crystal	space group	system	method	volume [Å³/atom]
Pb₃₁GeSe₃₂	Pm3̄m	spin polarization neglected	r2SCAN+rVV10	28.7